DFT-HSE06 predicts that oxygen interstitial (O_i) in amorphous InGaZnO₄ (site hosting a peroxide (O₂²⁻) unit at defect charge 0, one O lying 2.16 and 2.40 Å from two In atoms, the other 1.86 Å from Ga and 2.24 Å from In) (remark: a learned potential made the glass; not checked against measurements, and a related check on crystals missed; a single hole may be bound too weakly; one site in one model) has an effective correlation energy U of -0.62 eV.